DFT results

Ni4Ti5P4 (P-1), platinum substitutional on nickel, 1 in every 8 substituted by BLYP => density of states within about 0.4 eV of the Fermi level 0.684 states/eV per atom
Sn3TiS6Te2 (P3m1) by HSE06+D3(BJ) (remark: doubtful) => density of states within about 0.4 eV of the Fermi level 0.161 states/eV per atom
Cd3ZnPt4La3 (Cm) by vdW-DF-cx => density of states within about 0.4 eV of the Fermi level 0.542 states/eV per atom
L12 AlCu3 (Pm-3m) by DFT (PBEsol) => density of states within about 0.4 eV of the Fermi level 0.298 states/eV per atom
Cu4Ni2Pt (R3m), cobalt substitutional on copper (next to 6 Cu, 3 Ni and 3 Pt), with 25% cobalt by rev-vdW-DF2 => density of states within about 0.4 eV of the Fermi level 0.885 states/eV per atom, spin polarisation near the Fermi level -32.04 %, net spin moment of the cell 2.175 μB, largest spin moment on one atom 1.712 μB
CuSr2Ba2 (P4/mmm) by rev-vdW-DF2 => density of states within about 0.4 eV of the Fermi level 1.129 states/eV per atom
Fe4HfGe2 (P42/mnm), neutral germanium vacancy, simulation box of 28 atoms by r2SCAN meta-GGA => density of states within about 0.4 eV of the Fermi level 0.646 states/eV per atom, spin polarisation near the Fermi level -34.37 %, net spin moment of the cell 39.04 μB, largest spin moment on one atom 2.847 μB
Mg2Pt (I4/mcm) by r2SCAN+SOC => density of states within about 0.4 eV of the Fermi level 0.291 states/eV per atom
Rh5Sn7 (I4mm), neutral Rh vacancy (10-fold site), 36-atom cell by DFT (PBEsol) => density of states within about 0.4 eV of the Fermi level 0.435 states/eV per atom
Cu2ZrTe3 (C2/m) by DFT (PBEsol) => density of states within about 0.4 eV of the Fermi level 0.155 states/eV per atom
Bi6Y5La (C2/m), tellurium substitutional on bismuth (site 2 of 2), 1 in every 18 substituted by DFT (PBEsol) (remark: doubtful) => density of states within about 0.4 eV of the Fermi level 0.200 states/eV per atom
β-diniobium carbide (P-31m), cerium substitutional on niobium, 1 in every 18 substituted by optB86b-vdW => density of states within about 0.4 eV of the Fermi level 0.645 states/eV per atom